Computed values

compound	symmetry	theory	calculated bandgap [eV]
In6Pd4Sr	I-42m, #121	DFT-HSE06	0.00